bridged organosilica glass (SiCOH) with 25% CH2 and 75% O bridges (simulated as Si32C16O48H32), one HCl molecule, at one cell's lowest site, centred 2.78 Å from the nearest atom of the undisturbed glass, closest contact H to O 1.92 Å, at rest by r2SCAN+rVV10 (remark: the glass is a bond-switching model) => Bader charge of the molecule -0.02 e, bond length in the molecule 1.301 Å, largest displacement of an atom of the glass 0.09 Å, strain energy of the glass 0.03 eV
B/P co-doped amorphous silica (3 B and 2 P per 14 Si, Si28B6P4O75 supercell), one N2 molecule, at one cell's lowest site, centred 2.82 Å from the nearest atom of the undisturbed glass, closest contact N to O 2.91 Å, at rest by r2SCAN+rVV10 (remark: the glass is a bond-switching model) => Bader charge of the molecule 0.00 e, bond length in the molecule 1.112 Å, largest displacement of an atom of the glass 1.08 Å, strain energy of the glass 0.05 eV, strain energy that stays once the gas is removed 0.04 eV
densified glassy SiO2, one H2O molecule, at one cell's bottleneck, in a ring of 10 Si and 10 O atoms, centred 2.01 Å from the nearest atom of the undisturbed glass, closest contact H to O 1.87 Å, at the transition state by r2SCAN+rVV10 (remark: the glass is a bond-switching model; a lower path may be missing) => Bader charge of the molecule 0.00 e, longest bond length in the molecule 0.977 Å, largest displacement of an atom of the glass 1.14 Å, strain energy of the glass 0.92 eV, strain energy that stays once the gas is removed 0.09 eV
amorphous silicon oxycarbide with 9% C and no H (modelled as Si42C10O64), one CO molecule, at one cell's lowest site, centred 3.15 Å from the nearest atom of the undisturbed glass, closest contact C to O 2.96 Å, at rest by r2SCAN+rVV10 (remark: the glass is a bond-switching model; for the intact gas, which may also react with the glass) => Bader charge of the molecule 0.00 e, bond length in the molecule 1.136 Å, largest displacement of an atom of the glass 0.02 Å, strain energy of the glass 0.01 eV
hydrogenated amorphous SiC with 42 atomic percent hydrogen (simulated as Si40C44H60), one triplet O2 molecule, at one cell's bottleneck, centred 1.3 Å from the nearest atom of the undisturbed glass, closest contact O to H 2.06 Å, at the transition state by r2SCAN+rVV10 (remark: the glass is a bond-switching model; the search can miss sites where the gas takes an electron or reacts) => Bader charge of the molecule -0.08 e, share of the free molecule's spin that stays on it 0.97, bond length in the molecule 1.226 Å, largest displacement of an atom of the glass 1.36 Å, strain energy of the glass 0.34 eV
organosilicate glass (SiCOH) with one methyl group to three Si (modelled as Si30C10O55H30), one NO molecule, at one cell's lowest site, centred 2.82 Å from the nearest atom of the undisturbed glass, closest contact O to H 2.70 Å, at rest by r2SCAN+rVV10 (remark: the glass is a bond-switching model; the search can miss sites where the gas takes an electron or reacts) => Bader charge of the molecule -0.02 e, share of the free molecule's spin that stays on it 0.99, bond length in the molecule 1.166 Å, largest displacement of an atom of the glass 0.10 Å, strain energy of the glass 0.01 eV
low-k organosilicate glass (SiCOH) with a 2:3 CH3:Si ratio (Si27C18O45H54 supercell), one H2 molecule, at one cell's lowest site, centred 2.75 Å from the nearest atom of the undisturbed glass, closest contact H to H 2.59 Å, at rest by r2SCAN+rVV10 (remark: the glass is a bond-switching model) => Bader charge of the molecule 0.00 e, bond length in the molecule 0.745 Å, largest displacement of an atom of the glass 0.07 Å, strain energy of the glass 0.00 eV
phosphosilicate glass with one P to eight Si (modelled as Si32P4O74), one CO molecule, at one cell's bottleneck, centred 2.21 Å from the nearest atom of the undisturbed glass, closest contact O to O 2.53 Å, at the transition state by r2SCAN+rVV10 (remark: the glass is a bond-switching model) => Bader charge of the molecule -0.01 e, bond length in the molecule 1.137 Å, largest displacement of an atom of the glass 0.44 Å, strain energy of the glass 0.33 eV
amorphous hydrogenated carbon (a-C:H) containing 36 at.% hydrogen (C96H54 model), one H2O molecule, at one cell's lowest site, centred 2.55 Å from the nearest atom of the undisturbed glass, closest contact H to H 2.18 Å, at rest by r2SCAN+rVV10 (remark: the glass is a bond-switching model; for the intact gas, which may also react with the glass) => Bader charge of the molecule -0.04 e, longest bond length in the molecule 0.972 Å, largest displacement of an atom of the glass 0.09 Å, strain energy of the glass 0.01 eV